When a parallel-plate capacitor of wurtzite-type Al₀.₆₇Sc₀.₃₃N(0001) with both Pt(111) plates grounded (8 cation planes thick, ordered alloy with zigzag chains of the rarer cation, fcc Pt strained to fit the film, abrupt single-domain model, polarized from bottom to top, with one N vacancy in the outermost layer at the bottom interface, one per 55 Å², neutral cell, planes counted from the interface that the polarization points away from) is calculated with r²SCAN+rVV10 (remark: not checked against measurements), the defect-induced band shift in cation layer 7 with respect to the Fermi level is -0.03 eV and the defect-induced band shift in cation layer 8 with respect to the Fermi level is -0.02 eV. We ran r²SCAN+rVV10 on the short-circuited Pt(110)/Pca2_1-HfO₂(001)/Pt(110) heterostructure (8 cation planes thick, fcc Pt strained to fit the film, abrupt single-domain model, polarization counted from cubic fluorite, polarized from bottom to top, with one O moved from the film's outermost layer into the electrode at the top interface, one per 79 Å², neutral cell, planes counted from the interface that the polarization points away from) (remark: not checked against measurements; the electrode is strained by up to 6.2%; an electrode reconstructed; the defect may be spread over several sites) and found that its defect-induced band shift in cation layer 7 with respect to the Fermi level is -0.19 eV and its defect-induced band shift in cation layer 8 with respect to the Fermi level is -0.25 eV.